First-principles data

one-shot HSE06 on r²SCAN+rVV10 orbitals and geometries run on vacuum-separated HfO₂ (101) slab containing 8 cation planes and constructed from the non-centrosymmetric orthorhombic structure (space group Pca2_1), P ∥ c, 4 H₂O(ads) per face and 1 H⁺ transferred (+ face → − face) per 36 Å² cell (remark: not checked against measurements) finished: surface energy (mean of both faces, relative to the crystal and free H2O at 0 K) = -0.32 J/m², energy relative to the bulk monoclinic (P21/c) phase and free H2O at 0 K = -19.3 meV per cation, energy of the crystal that it was cut from relative to the bulk monoclinic (P21/c) phase = 71.9 meV per cation, energy change from the bare film (per cell, taking up H2O, negative if favorable) = -10.233 eV
r²SCAN+rVV10 run on freestanding ZrO₂ membrane with (211) faces and 5 cation layers, derived from the antipolar orthorhombic Pbca polymorph, orientation referred to a 10.1 Å × 5.3 Å × 5.1 Å cell, in-plane strain ε_xx = ε_yy = +3%, uncovered faces (remark: not checked against measurements) finished: surface energy (mean of both faces, relative to the equally strained crystal) = 1.53 J/m², energy relative to the bulk monoclinic (P21/c) phase without strain = 551.3 meV per cation, energy of the equally strained crystal that it was cut from relative to the bulk monoclinic (P21/c) phase without strain = 89.2 meV per cation, magnitude of the difference between its faces' vacuum levels = 0.00 eV
r²SCAN on r²SCAN+rVV10 geometries run on free-standing rutile (P42/mnm) TiO₂(110) slab with 6 cation layers, 2x1 slab supercell without adsorbates (remark: not checked against measurements) finished: surface energy (mean of both faces) = 0.63 J/m², magnitude of the difference between its faces' vacuum levels = 0.00 eV
optB88-vdW//rev-vdW-DF2 run on Ni₂Si (Pnma), (111) facet, outer planes as cut: Si/Ni2/Si/Si at depths of 0.0/0.2/0.4/0.6 Å, axes: 5.0 × 3.7 × 7.0 Å (remark: not checked against measurements) finished: surface energy (at mid-range chemical potentials) = 2.11 J/m²
r²SCAN+rVV10 run on freestanding Hf₀.₅Zr₀.₅O₂ membrane with (010) faces and 6 cation layers, derived from the antipolar orthorhombic Pbca polymorph, indexing basis (a, b, c) = (10.0, 5.2, 5.1) Å, interleaved Hf and Zr planes, ε_∥ = -1.5% (biaxial), both faces bare (remark: not checked against measurements) finished: surface energy (mean of both faces, relative to the equally strained crystal) = 2.17 J/m², energy relative to the bulk monoclinic (P21/c) phase without strain = 597.9 meV per cation, energy of the equally strained crystal that it was cut from relative to the bulk monoclinic (P21/c) phase without strain = 40.8 meV per cation, magnitude of the difference between its faces' vacuum levels = 0.21 eV
HSE06 on r²SCAN+rVV10 geometries run on free-standing (110) film of 5 cation layers cut from zinc blende (F-43m) ZnO, pristine surface, indexed using lattice parameters 4.5, 4.5 and 4.5 Å (remark: not checked against measurements) finished: surface energy (mean of both faces) = 1.03 J/m², energy relative to the bulk wurtzite (P63mc) phase = 397.9 meV per cation, energy of the crystal that it was cut from relative to the bulk wurtzite (P63mc) phase = 22.5 meV per cation, magnitude of the difference between its faces' vacuum levels = 0.00 eV
r²SCAN on r²SCAN+rVV10 geometries run on theta-Al₂O₃ (2̄01) slab model (space group C2/m, 8 cation layers, no substrate), pristine surface, indexed using lattice parameters 11.8, 2.9 and 5.6 Å (remark: not checked against measurements) finished: surface energy (mean of both faces) = 1.43 J/m², energy relative to the bulk α (corundum, R-3c) phase = 283.5 meV per cation, energy of the crystal that it was cut from relative to the bulk α (corundum, R-3c) phase = 54.6 meV per cation, magnitude of the difference between its faces' vacuum levels = 0.00 eV
LDA on r²SCAN+rVV10 geometries run on unsupported 6-cation-layer slab model of the (100) surface of cubic fluorite CeO₂ (Fm-3m), NH₃ adsorbed on both faces, 1 per 29 Å² on each (remark: not checked against measurements) finished: surface energy (mean of both faces, relative to the crystal and free NH3 at 0 K) = 1.20 J/m², energy relative to the bulk cubic (fluorite, Fm-3m) phase and free NH3 at 0 K = 367.1 meV per cation, energy change from the bare film (per NH3 taken up, negative if favorable) = -1.313 eV
RPBE//rev-vdW-DF2 run on Mo₃Si (Pm3̄n), (211) facet, outer planes as cut: Mo2/Mo2/Mo2Si2/Mo2 at depths of 0.0/1.0/1.5/2.0 Å (remark: not checked against measurements) finished: surface energy (at mid-range chemical potentials) = 2.83 J/m²
RPBE//rev-vdW-DF2 run on TaSi₂ (P6₄22), (101̄1) facet, outer planes as cut: Si/Si/Si/TaSi at depths of 0.0/0.1/0.7/1.2 Å (remark: not checked against measurements) finished: surface energy (at mid-range chemical potentials) = 1.82 J/m²
r²SCAN+rVV10 run on 10-cation-layer free-standing (001) slab of α-PbO₂-structured GeO₂ (Pbcn), pristine surface, indexed using lattice parameters 4.3, 5.3 and 4.8 Å (remark: not checked against measurements) finished: surface energy (mean of both faces) = 1.87 J/m², energy relative to the bulk rutile (P42/mnm) phase = 367.8 meV per cation, energy of the crystal that it was cut from relative to the bulk rutile (P42/mnm) phase = 99.7 meV per cation, magnitude of the difference between its faces' vacuum levels = 0.00 eV
PBEsol on r²SCAN+rVV10 geometries run on isolated slab of 6 cation layers cut parallel to the (100) plane of β-Ga₂O₃ (space group C2/m), indexed using lattice parameters 12.2, 3.0 and 5.8 Å, 2×1 simulation cell, 2 NH₃ per 35 Å² added to each of the two surfaces (remark: not checked against measurements) finished: surface energy (mean of both faces, relative to the crystal and free NH3 at 0 K) = 0.04 J/m², energy relative to the bulk β (C2/m) phase and free NH3 at 0 K = 7.9 meV per cation, energy change from the bare film (per NH3 taken up, negative if favorable) = -0.603 eV
rev-vdW-DF2 run on VSi2 (P6222), (0001) surface (remark: not checked against measurements) finished: surface energy = 2.36 J/m²
rev-vdW-DF2 run on NiAl (Pm3̄m), (111) facet, outer planes as cut: Al/Ni/Al/Ni at depths of 0.0/0.8/1.7/2.5 Å (remark: not checked against measurements) finished: surface energy (at mid-range chemical potentials) = 1.99 J/m², surface energy (Al-poor limit) = 2.14 J/m², surface energy (Al-rich limit) = 1.85 J/m²
optB88-vdW//rev-vdW-DF2 run on PdAl (P2₁3), (210) facet, outer planes as cut: Al/Pd/AlPd/AlPd at depths of 0.0/0.1/0.3/1.8 Å (remark: not checked against measurements) finished: surface energy = 2.17 J/m²
GGA-PBEsol run on Rh (Fm3̄m), (701) facet, unreconstructed (100) vicinal (remark: not checked against measurements) finished: surface energy = 2.97 J/m²
LDA on rescaled PBEsol geometries run on MoSi₂, (4 3 1̄) surface plane, C11b structure, unreconstructed, vicinal to (110), second lowest-energy edge termination in PBEsol at midway chemical potentials, whose least coordinated atom is Si with 5 neighbours, with 1 more Si atom per period than the crystal and its terraces would have (remark: not checked against measurements) finished: surface energy (chemical potentials midway between the pure elements' limits) = 2.67 J/m²